{"compound": "gas-phase abstraction Rh(EtCp)(chd) + OH → Rh(cyclo[C(CHCH3)CHCHCHCH])(chd) + H2O", "system": "chd: 1,3-cyclohexadiene", "method": "transition-state theory with Eckart tunneling on PBE0-D3(BJ)//ωB97X-D3(BJ)", "remark": "not checked against measurements; a lower saddle may exist; overstated, as the saddle lies below the reactants", "log₁₀ of the rate coefficient in cm³ molecule⁻¹ s⁻¹ at 100 °C in the high-pressure limit": -10.7, "log₁₀ of the rate coefficient in cm³ molecule⁻¹ s⁻¹ at 200 °C in the high-pressure limit": -11.1, "log₁₀ of the rate coefficient in cm³ molecule⁻¹ s⁻¹ at 300 °C in the high-pressure limit": -11.4, "log₁₀ of the rate coefficient in cm³ molecule⁻¹ s⁻¹ at 400 °C in the high-pressure limit": -11.6}
{"compound": "zinc-blende Ge₀.₅Si₀.₅", "system": "W-on-Si substitution, ordered approximant, q = -1 defect with 1 unpaired e⁻, 1E20 defects/cc, free-carrier scattering not included", "method": "r²SCAN + T-matrix and Boltzmann transport", "remark": "this method missed its lab check on dopants that give free carriers; leaves out scattering by the defect's spin or reorientation; the real, disordered material conducts heat much less well; the force constants are rough; sensitive to a small gap between the defect's levels", "phonon heat conductivity at a temperature of 200 K [W/m-K]": 44.5, "phonon heat conductivity at a temperature of 400 K [W/m-K]": 27.7, "phonon heat conductivity at a temperature of 600 K [W/m-K]": 21.5}
{"compound": "N_O point defect close to the interface of amorphous HfO₂ on amorphous In₂O₃", "system": "0.6 Å deep in a-In₂O₃, measured from interface 1", "method": "TASK", "remark": "one site in one model; shallow levels aren't counted; includes a wider rearrangement of the stack; a more oxidized form may be more stable", "equilibrium charge state for E_F = E_VBM of a-In₂O₃ [e]": 5, "stable charge state with the Fermi level at the conduction band minimum of a-In₂O₃ [e]": -1}
{"compound": "amine-functionalized monoclinic HfO₂(001) bearing 3.8 bridging NH₂ and 3.8 bridging OH groups per square nanometer", "system": "surface Hf atom (bonded to 5 O and N, and to N of the adsorbate; 1.2 Å below the adsorbate-free surface's top heavy atom) beside intact adsorbed pyridine, areal coverage of 0.95 per square nanometer", "method": "r²SCAN ΔSCF on r²SCAN+rVV10 geometries", "remark": "its lab check passed, but had no case like this; the surface is metastable, as it has a lower form; its calibration, in a metal, may not carry over; less sure for a transition metal in a compound", "E_B(Hf 4f7/2) (adsorbate-free surface E_vac = 0, calibrated to one experimental line) [eV]": 20.67}